Simulation summary

[r²SCAN] Al4CuRu in R-3m, No. 166, In-on-Al substitution (10-fold site), sublattice concentration 1/16 (remark: doubtful: it includes the strain energy of another functional's geometry): substitutional energy = 0.81 eV
[HSE06] double perovskite MoZnBa2O6, N-on-O substitution, sublattice concentration 1/24 (remark: doubtful): total spin moment per cell = 1 μ_B
[PBE] diamond cubic Si, (001) face, 5.4 Å slab, dangling bonds saturated with H: CBM depth below vacuum = 3.31 eV
[SevenNet-0 (machine-learned potential)] Hf2CN in P4/mmm, No. 123: G_Hill = 129.8 GPa, VRH Young's modulus = 333.0 GPa, energy of mixing ΔE_mix (reference states: HfN and HfC, both in space group Fm-3m) = -58.03 meV per atom, ν_VRH = 0.283, polycrystalline longitudinal sound velocity = 5.712 km/s, vt (polycrystal) = 3.143 km/s
[revTPSS] ScTaO4 in P-1, (010) surface, 15.3 Å film: calculated smallest direct gap = 2.510 eV
[r²SCAN] MoW2S3Se3, Br-on-S substitution (site 2 of 3) in a sheet, sublattice concentration 1/9: calculated largest Eg near the Fermi energy = 1.019 eV, calculated energy gap between occupied and unoccupied states = 0.283 eV
[PBE] B20 NiSi in P213, (001) surface, 8.9 Å film: work function φ = 4.71 eV [expt.: NiSi (Pnma): work function = 4.84 eV]
[r²SCAN] ordered Si0.25Ge0.75O2 in P2, No. 3 (remark: doubtful): direction-averaged hole mass mh (harmonic mean) = 1.051 mₑ